We ran transition-state theory on ωB97M-V//r2SCAN+rVV10 on the reaction O-H* + Ru(tmm)(CO)3 → O-Ru(CO)3(tmm·H)* (Ru(tmm)(CO)3 = tricarbonyl(trimethylenemethane)ruthenium) at a full inhibitor layer of butanethiol (bound by BuSH + OH* → C4H9S* + H2O; 3.0 per nm²), less one molecule per cell, on hydroxylated monoclinic ZrO2(-111), with 4.5 bridging OH per nm² (1.33 nm² cell, gas at 10 Pa) (remark: not checked against measurements; an unconfirmed saddle; with estimated vibrations) and found that its base-10 logarithm of the unimolecular rate constant from the adsorbed state in s⁻¹ at 250 °C is -2.3.